Calculated properties

## orthorhombic AlMoW2 in Ama2
DFT (r2SCAN) results
optical absorption per unit volume of a small spherical particle in water between 400 and 700 nm: 9.1 μm²/μm³
optical absorption per unit volume of a small spherical particle in water between 700 and 1350 nm: 3.6 μm²/μm³

## trigonal PaCe2O6 in P-3m1
DFT (r2SCAN) results
optical absorption per unit volume of a small spherical particle in water between 400 and 700 nm: 0.43 μm²/μm³
optical absorption per unit volume of a small spherical particle in water between 700 and 1350 nm: 0.62 μm²/μm³

## Y2GaSe in Cmcm
DFT (r2SCAN) results
optical absorption per unit volume of a small spherical particle in water between 400 and 700 nm: 24 μm²/μm³
optical absorption per unit volume of a small spherical particle in water between 700 and 1350 nm: 9.2 μm²/μm³

## cubic Ru2NbTi in Fm-3m
DFT (r2SCAN) results
optical absorption per unit volume of a small spherical particle in water between 400 and 700 nm: 6.5 μm²/μm³
optical absorption per unit volume of a small spherical particle in water between 700 and 1350 nm: 4.9 μm²/μm³